Simulation summary

PET-MAD-S 1.6 (machine-learned potential) gives intermetallic Ba6Pt2Au in No. 162 a bulk modulus B_0 of 19 GPa.
SevenNet-l3i5+D3(BJ) (machine-learned potential) predicts that Ga2In3AsNSb3 in No. 1 has a bulk modulus B_0 of 39 GPa.
PET-OMat-S (machine-learned potential) predicts that Hf4Zr2SeS in No. 38 has a bulk modulus B_0 of 118 GPa.
MACE-MPA-0 (machine-learned potential) gives intermetallic La2Ni2Zn in No. 12 a bulk modulus B_0 of 64 GPa.
SevenNet-l3i5 (machine-learned potential) gives intermetallic LaRuCo2 in No. 160 a bulk modulus B_0 of 106 GPa.
PET-MAD-S 1.6 (machine-learned potential) gives intermetallic TaTiNb16 in No. 12 a bulk modulus B_0 of 110 GPa.
PBEsol gives intermetallic Ca2PdPtIn in No. 5 a bulk modulus B_0 of 71 GPa.
PBEsol gives titanium indium sulfide (Ti3InS6) in No. 148 a bulk modulus B_0 of 26 GPa.